Computed values

clean h-La2O3(0001) surface, Cl atom (bonded to Hf, and to 2 La of the surface) of intact adsorbed HfCl4, θ = 0.83 nm⁻² | PBEsol ΔSCF on r2SCAN+rVV10 geometries (remark: not checked against measurements; a little less sure, as it converged slowly) | Cl 2p3/2 BE shift (reference: Cl attached to Hf in HfCl4 vapor) -2.77 eV
pristine tantalum (110) substrate, Cl atom (bonded to 4 Ta of the surface; one of 2 alike) of the adsorbed product of the step TiCl3* → TiCl2* + Cl* (earlier: TiCl4 dissociates at its bond to Cl), θ = 0.81 nm⁻² | r2SCAN ΔSCF on r2SCAN+rVV10 geometries (remark: not checked against measurements; may be in another magnetic state; the product may have lower forms) | Cl 2p3/2 BE shift (after adding the work function of the surface without adsorbates, reference: Cl attached to Ti in TiCl4 vapor) -1.24 eV | Cl 2p3/2 BE shift, initial-state part (adsorbate-free surface WF added, reference: Cl bonded to Ti in gas-phase TiCl4) 1.33 eV | Cl 2p3/2 BE shift due to final-state effects, referenced to Cl bound to Ti in TiCl4 vapor (WF of the adsorbate-free surface added to the BE) -2.57 eV
HfO2(-111) (monoclinic, clean surface), Cl atom (in Cl2P; bonded to P, and to Hf of the surface; one of 2 alike) of reacted PCl3 (split into Cl2P (on Hf and O) and Cl (on Hf)), θ = 0.76 nm⁻² | PBEsol ΔSCF on r2SCAN+rVV10 geometries (remark: not checked against measurements; other products may be lower) | Cl 2p3/2 BE shift (reference: Cl attached to P in PCl3 vapor) -1.49 eV
(OH + H)/Si(100)-(2×1) (one pair per dimer, all OH on one side of the row), Cl atom (in Cl2P; bonded to P; one of 2 alike) of reacted PCl3 (split into Cl2P (on Si) and Cl (on Si)), θ = 0.85 nm⁻² | PBEsol ΔSCF on r2SCAN+rVV10 geometries (remark: not checked against measurements; the surface is metastable, as it has a lower form; other products may be lower) | Cl 2p3/2 BE shift (reference: Cl attached to P in PCl3 vapor) -2.34 eV
(2×2)-O_hcp/Ru(0001) at θ_O = 0.25, Cl atom (bonded to W; one of 2 alike) of intact adsorbed WCl5, θ = 0.99 nm⁻² | r2SCAN ΔSCF on r2SCAN+rVV10 geometries (remark: not checked against measurements) | Cl 2p3/2 BE shift (after adding the work function of the surface without adsorbates, reference: Cl attached to H in HCl vapor) -4.83 eV | Cl 2p3/2 BE shift, initial-state part (adsorbate-free surface WF added, reference: Cl bonded to H in gas-phase HCl) -0.79 eV | Cl 2p3/2 BE shift due to final-state effects, referenced to Cl bound to H in HCl vapor (WF of the adsorbate-free surface added to the BE) -4.04 eV
bare (111) surface of cubic bixbyite In2O3, Cl atom (bonded to 2 In of the surface) of reacted HfCl4 (split into Cl3Hf (on In and O) and Cl (on In)), θ = 0.56 nm⁻² | r2SCAN ΔSCF on r2SCAN+rVV10 geometries (remark: not checked against measurements; other products may be lower) | Cl 2p3/2 BE shift (reference: Cl attached to Hf in HfCl4 vapor) -2.80 eV | initial-state contribution to the Cl 2p3/2 core-level shift relative to Cl bonded to Hf in gas-phase HfCl4 -1.15 eV | Cl 2p3/2 BE shift due to final-state effects, referenced to Cl bound to Hf in HfCl4 vapor -1.65 eV
bare GaAs(110), Cl atom (bonded to Ga of the surface) of reacted Si2Cl6 (split into Cl5Si2 (on As) and Cl (on Ga)), coverage 0.74 per nm² | HSE06 ΔSCF on r2SCAN+rVV10 geometries (remark: not checked against measurements; other products may be lower) | Cl 2p3/2 BE shift (reference: Cl attached to Si in Si2Cl6 vapor) -3.60 eV
Si0.5Ge0.5(100)-(2×1), with one H on each dimer atom, Cl atom (bonded to Ta; Cl-Ta 2.34 Å; one of 4 alike) of intact adsorbed TaCl5, coverage 0.82 per nm² | PBEsol ΔSCF on r2SCAN+rVV10 geometries (remark: not checked against measurements; one random arrangement of the alloy) | Cl 2p3/2 binding energy shift with respect to the mean Cl bonded to Ta in the free TaCl5 molecule (5 atoms) -2.35 eV
hydroxylated α-cristobalite SiO2(101) (single silanols, 4.9 OH/nm²), Cl atom (in Cl2H2NV; bonded to V; one of 2 alike) of the adsorbed product of the step O-VCl3* + NH3 → O-VCl2(NH2)* + HCl (earlier: VCl4 binds at O-H and loses Cl as HCl), θ = 0.61 nm⁻² | r2SCAN ΔSCF on r2SCAN+rVV10 geometries (remark: not checked against measurements; the product may have lower forms) | Cl 2p3/2 BE shift (reference: Cl attached to H in HCl vapor) -2.50 eV | initial-state contribution to the Cl 2p3/2 core-level shift relative to Cl bonded to H in gas-phase HCl -0.24 eV | Cl 2p3/2 BE shift due to final-state effects, referenced to Cl bound to H in HCl vapor -2.26 eV
pristine C54 TiSi2(001), Cl atom (in Cl3Mo; bonded to Mo, and to Ti of the surface; one of 2 alike) of reacted MoCl5 (split into Cl3Mo (on Si and Ti) and 2 × Cl (on Ti)), θ = 0.64 nm⁻² | r2SCAN ΔSCF on r2SCAN+rVV10 geometries (remark: not checked against measurements; the thin slab distorts; the surface is metastable, as it has a lower form; may be in another magnetic state; other products may be lower) | Cl 2p3/2 BE shift (after adding the work function of the surface without adsorbates, reference: Cl attached to H in HCl vapor) -5.02 eV | Cl 2p3/2 BE shift, initial-state part (adsorbate-free surface WF added, reference: Cl bonded to H in gas-phase HCl) -0.74 eV | Cl 2p3/2 BE shift due to final-state effects, referenced to Cl bound to H in HCl vapor (WF of the adsorbate-free surface added to the BE) -4.28 eV
clean β-Si3N4(10-10) slab, Cl atom (bonded to Si of the surface) of reacted SiH2Cl2 (split into ClH2Si (on N) and Cl (on Si)), θ = 0.76 nm⁻² | r2SCAN ΔSCF on r2SCAN+rVV10 geometries (remark: not checked against measurements; other products may be lower) | Cl 2p3/2 BE shift (reference: Cl attached to Si in SiH2Cl2 vapor) -1.07 eV | initial-state contribution to the Cl 2p3/2 core-level shift relative to Cl bonded to Si in gas-phase SiH2Cl2 0.23 eV | Cl 2p3/2 BE shift due to final-state effects, referenced to Cl bound to Si in SiH2Cl2 vapor -1.30 eV
bare monoclinic ZrO2(-111), Cl atom (in Cl2P; bonded to P, and to Zr of the surface; one of 2 alike) of reacted PCl3 (split into Cl2P (on O and Zr) and Cl (on Zr)), coverage 0.75 per nm² | PBEsol ΔSCF on r2SCAN+rVV10 geometries (remark: not checked against measurements; other products may be lower) | Cl 2p3/2 BE shift (reference: Cl attached to P in PCl3 vapor) -1.71 eV
gaseous silicon dichloride (SiCl2), Cl atom (bonded to Si; one of 2 alike), in the isolated-molecule limit | CCSD(T) with a fixed core hole on r2SCAN+rVV10 geometries | Cl 2p3/2 BE shift (reference: Cl attached to H in HCl vapor) -1.23 eV
pristine CoSi2(111) terminated by a complete Si–Co–Si triple layer, Cl atom (bonded to Si of the surface; one of 2 alike) of reacted NbCl5 (split into Cl3Nb (on Co and Si) and 2 × Cl (on Si)), θ = 0.91 nm⁻² | PBEsol ΔSCF on r2SCAN+rVV10 geometries (remark: not checked against measurements; other products may be lower) | ΔEB(Cl 2p3/2) + Φ(adsorbate-free surface), relative to the average over 5 Cl bonded to Nb in gaseous NbCl5 -2.34 eV
AlN(0001) with OH (θ = 3/4) and H2O (θ = 1/4) coadsorbed on separate top-layer Al atoms, Cl atom (bonded to B; accepting 2 H bonds from O; one of 3 alike) of intact adsorbed BCl3, θ = 1.00 nm⁻² | PBEsol ΔSCF on r2SCAN+rVV10 geometries (remark: not checked against measurements; the slab has an unscreened polarization field; the surface is metastable, as it has a lower form; a bond of the surface opens) | Cl 2p3/2 BE shift (reference: Cl attached to B in BCl3 vapor) -2.96 eV
bare bixbyite Y2O3(111), Cl atom (bonded to 3 Y of the surface) of reacted HfCl4 (split into Cl3Hf (on O and Y) and Cl (on Y)), coverage 0.52 per nm² | HSE06 ΔSCF on r2SCAN+rVV10 geometries (remark: not checked against measurements; other products may be lower) | Cl 2p3/2 BE shift (reference: Cl attached to Hf in HfCl4 vapor) -3.07 eV
clean (100)-oriented MgO surface, Cl atom (bonded to Ta) of intact adsorbed TaCl5, θ = 0.71 nm⁻² | r2SCAN ΔSCF on r2SCAN+rVV10 geometries (remark: not checked against measurements; a bond of the surface opens) | Cl 2p3/2 binding energy shift with respect to the mean Cl bonded to Ta in the free TaCl5 molecule (5 atoms) -3.06 eV | initial-state Cl 2p3/2 core-level shift vs. Cl bonded to Ta in gas-phase TaCl5, averaged over 5 such atoms -2.12 eV | screening contribution to the Cl 2p3/2 CLS with respect to Cl bonded to Ta in TaCl5(g), averaged over 5 such reference atoms -0.94 eV